Computed values

At the ωB97M-V//r2SCAN+rVV10 level, the reaction C4H9O2* + H2O → C4H10O2 + OH* at a full inhibitor layer of butanal (bound by butanal + H* → C4H9O*; 3.0 per nm²) on monoclinic ZrO₂(1̄11), hydroxylated (4.5 bridging OH per nm²) (1.33 nm² of surface per supercell) (remark: r2SCAN+rVV10 missed its lab check on layers' densities and losses) shows an E(adsorbed products) − E(separated reactants) of -0.08 eV, a ΔE, separated reactants → separated products of 1.53 eV, an overall reaction energy, separated reactants to separated products (annealed surface) of 1.27 eV and an energy required to desorb the gaseous product of 1.61 eV.
According to RPBE-D3//r2SCAN+rVV10, HI(ads) on bare α-phase Al₂O₃(0001) (coverage 0.73 × 10¹⁴ cm⁻², molecular state) (remark: not checked against measurements; at best metastable, as a reacted form is lower in r2SCAN+rVV10) has a binding energy to the surface (negative if bound) of -0.50 eV.
At the rev-vdW-DF2 level, an ordered monolayer of the phosphonic acid C18H39O3P (R-PO(OH)2 → RPO3* + H2, R = octadecyl) on bare Cu(111) (remark: this kind of calculation missed its lab check; at one density or more, includes a rearrangement of the surface) shows a most stable coverage by energy per molecule (among 3.64, 4.55 and 5.21) of 4.55 molecules/nm².
At the B2GP-PLYP-D3(BJ)//ωB97X-D3(BJ) level, the gas-phase ion-pair formation e⁻ + AlCl2(SMe) → AlCl2⁺ + SMe⁻ + e⁻ (remark: not checked against measurements) shows a thermochemical reaction threshold ΔE(0 K) of 9.83 eV.
At the r2SCAN+rVV10 level, one W atom on free-standing monolayer 1H-MoS2 with O in place of both S atoms of one column (at the transition state for passing through) shows a minimum W–Mo distance of 2.52 Å and a deformation energy of the sheet of 8.45 eV.
At the transition-state theory on optB88-vdW//r2SCAN+rVV10 level, tetrakis(dimethylamido)hafnium adsorbed on a full inhibitor layer of benzotriazole (bound by benzotriazole + NH2* → C6H4N3* + NH3; 3.4 per nm²) on amorphous Si₃N₄ with surface densities of 4.3 NH₂ and 4.3 NH per nm² (surface cell area 1.16 nm², p = 10 Pa) (remark: not checked against measurements; one patch of a glass that a learned potential made; the slab has a lower form; with estimated vibrations) shows a log10(θ) at adsorption-desorption equilibrium for the intact molecule, 250 °C, reactions ignored of -7.0.
According to DFT-HSE06, tetragonal (P42/nmc) Hf0.5Zr0.5O2 with Ga on 6.25% of the cation sites and compensating vacancies on 1.56% of the O sites (stress-free, one quasi-random Hf15Zr15Ga2O63 cell) (remark: not checked against measurements; the tetragonal cell is distorted, and is tetragonal only on average) has a min(apc, bpc, cpc) of 5.062 Å, a pseudocubic lattice parameter bpc, with apc ≤ bpc ≤ cpc of 5.068 Å and a longest pseudocubic lattice parameter of 5.189 Å.
According to DFT-r2SCAN, a Ga atom (bonded to 4 O; 2.53 Å from the defect) at an O vacancy holding two H (charge +2; as one H on metal and a hydroxyl; the missing O was bonded to 3 In and 1 Ga; nearest metals In at 2.2 Å, In at 2.2 Å, In at 2.3 Å, Ga at 2.4 Å and In at 3.1 Å) in amorphous In-Ga-Zn oxide (In:Ga:Zn = 4:1:1) (remark: not checked against measurements; a learned potential made the glass; without the cell's charged background, about 0.2 eV higher per unit of positive charge; with the core hole its sign may differ) has an initial-state ΔBE(Ga 1s) vs. the Ga mean in the defect-free film of 0.13 eV and a change in the atom's initial-state Ga 1s binding energy on introducing the defect of 0.24 eV.
At the DFT-r2SCAN level, interstitial H near the a-ZrO₂/a-Al₂O₃ interface (2.2 Å deep in the amorphous Al₂O₃ measured from interface #1, number of bonds: 1 to O for charge +1 e, 1 to Al for charge -1 e) (remark: one site in one model; shallow levels aren't counted) shows an equilibrium charge state for EF = E_VBM of a-ZrO₂ of 1 e and a stable charge state with the Fermi level at the conduction band minimum of a-ZrO₂ of -1 e.
According to LAK on r2SCAN geometries, an O atom (bonded to 2 In, 1 Ga and 1 Zn; 2.95 Å from the defect) at an O vacancy holding one H (charge +1; as H on metal; the missing O was bonded to 2 In, 1 Ga and 1 Zn; nearest metals In at 2.1 Å, Zn at 2.2 Å, Ga at 2.2 Å, In at 2.8 Å and Ga at 3.3 Å) in amorphous InGaZnO₄ generated with a cooling rate of 3 K/ps (remark: such values missed their lab check; a learned potential made the glass; includes a lasting rearrangement of the glass) has a ¹⁷O QCC (C_Q) of 3.20 MHz.
According to transition-state theory on rev-vdW-DF2//r2SCAN+rVV10, the reaction SiH4(g) → SiH3* + H* (dissociative adsorption; SiH3 goes to the In adatom and H to the In rest atom) at an adatom and the nearest rest atom (bare In and bare In) on InN (0001) surface, 2×2, In adatoms, otherwise adsorbate-free (slab model with a 1.30 nm² lateral cell) (remark: r2SCAN+rVV10 missed its lab check on barriers; its electronic state is in doubt; other bonds change too) has a lg(r/s⁻¹) per free surface site, gas → TS, 1 Torr, 400 °C of 2.5, a lg(r/s⁻¹) per free surface site, gas → TS, 1 Torr, 550 °C of 2.5 and a lg(r/s⁻¹) per free surface site, gas → TS, 1 Torr, 700 °C of 2.5.
At the HSE06 + transition-state theory with r2SCAN prefactors level, H_i in a-Ga-Zn-O (Ga:Zn = 5:1) (realization no. 1 of the 174-atom cell) (remark: a learned potential made the glass; the activation energy is too high, to judge by measurements) shows a base-10 logarithm of the defect diffusivity in cm²/s at 100 °C, Fermi energy at the conduction band edge, with trapping at charge -1 of -19.9, a base-10 logarithm of the defect diffusivity in cm²/s at 200 °C, Fermi energy at the conduction band edge, with trapping at charge -1 of -16.1, a base-10 logarithm of the defect diffusivity in cm²/s at 300 °C, Fermi energy at the conduction band edge, with trapping at charge -1 of -13.5 and a base-10 logarithm of the defect diffusivity in cm²/s at 400 °C, Fermi energy at the conduction band edge, with trapping at charge -1 of -11.7.